Simulation summary

Calculations on a substrate-free HfO2 film 6 cation layers thick, cut parallel to the (101) plane of the tetragonal P42/nmc crystal (Miller indices based on a 3.6 × 3.6 × 5.2 Å unit cell, unpassivated, 2 Al_Hf + 1 V_O per 45 Å² cell, Al in the first subsurface cation layer) with one-shot HSE06 on r²SCAN+rVV10 orbitals and geometries (remark: the same calculation in r2SCAN+rVV10 missed its lab check; the doped film is only metastable; the doped film is only metastable with the dopants in the middle) yield an energy of segregation from the centre of the film (negative if exothermic) of -0.601 eV per Al.
Calculations on a freestanding ZrO2 membrane with (-111) faces and 6 cation layers, derived from the monoclinic P21/c polymorph (bare, doped with 1 Al for Zr and 1 interstitial H per 44 Å² cell, dopants in the second cation layer) with r²SCAN on r²SCAN+rVV10 geometries (remark: the same calculation in r2SCAN+rVV10 missed its lab check) yield an energy of segregation from the centre of the film (negative if exothermic) of -0.232 eV per Al.